Computed values

| crystal | symmetry | system | method | remark | result |
|---|---|---|---|---|---|
| InGaPSb | Pmm2, orthorhombic | -1.5% uniaxial strain along [100] | HSE06 hybrid DFT | - | calculated min. direct gap 0.482 eV; strain energy 1.771 meV per atom; uniaxial stress (+ tensile, − compressive) -1.395 GPa |
| ordered AlSb$_{0.5}$As$_{0.5}$ | P4/mmm, tetragonal | +2.4% uniaxial strain along [110] | r2SCAN meta-GGA | without LO-TO splitting | highest optical phonon frequency at Γ 284 cm^-1 |
| InPS3 | Cmc21 | - | HSE06+D3(BJ) | without LO-TO splitting | highest optical phonon frequency at Γ 460 cm^-1 |
| AgAlSiS$_{4}$ | I-4, tetragonal | +0.5% biaxial strain in the (001) plane | DFT (PBEsol) | - | average volume per atom 21.4 Å³ per atom |